the InAs/In0.5Al0.25Ga0.25As0.5625Sb0.4375 heterojunction on a (001) InAs substrate was studied in HSE06 with spin–orbit coupling, where its conduction band offset of the second layer with respect to the first layer equals 0.571 eV, its valence band offset of the first layer with respect to the second layer equals -0.222 eV, its computed band gap of the first layer equals 0.300 eV and its computed band gap of the second layer equals 0.648 eV.